First-principles data

Formula, Symmetry, Case, Functional, Result
In4AlP4Sb, R3m, +1% uniaxial strain along [0001], GFN1-xTB (tight binding), "strain energy 0.709 meV per atom; uniaxial stress (+ tensile, − compressive) 0.842 GPa"
TaNbC2, P2/m, P2/m order, DFT (PBEsol), ΔH_f -0.66 eV/atom